With transition-state theory on rev-vdW-DF2//r2SCAN+rVV10, we obtain for the reaction [C6H6N]* + GaMe3 → Me* + [C6H6N]GaMe2 (GaMe3 = trimethylgallium) at a full inhibitor layer of aniline (bound by aniline + OH* → C6H6N* + H2O; 4.2 per nm²) on amorphous HfO2 with 6.7 OH per nm² (1.19 nm² cell, gas at 10 Pa) (remark: not checked against measurements; from a constrained structure, not a true saddle; one patch of a glass that a learned potential made; with estimated vibrations) a log10 of net reaction events per site per second at 150 °C, disregarding competing reactions of -21.3, a log10 of net reaction events per site per second at 250 °C, disregarding competing reactions of -18.0 and a log10 of net reaction events per site per second at 350 °C, disregarding competing reactions of -15.7.
Calculations on the reaction [C6H6N]* + CCTBA → [C6H6N]Co2(CO)5(C6H10)* + CO (CCTBA = dicobalt hexacarbonyl tert-butylacetylene) at a full inhibitor layer of aniline (bound by aniline → C6H6N* + ½ H2; 4.5 per nm²), less one molecule per cell, on clean TiN(100) (1.78 nm² cell, gas at 10 Pa) with transition-state theory on rev-vdW-DF2//r2SCAN+rVV10 (remark: not checked against measurements; from a constrained structure, not a true saddle; with estimated vibrations) yield an activation energy for reaction out of the adsorbed state from the Arrhenius equation at 250 °C of 3.01 eV, a decadic logarithm of the rate coefficient in s⁻¹ for reaction out of the adsorbed state at 250 °C of -16.1 and a log10 of the reaction probability at 250 °C of -29.1.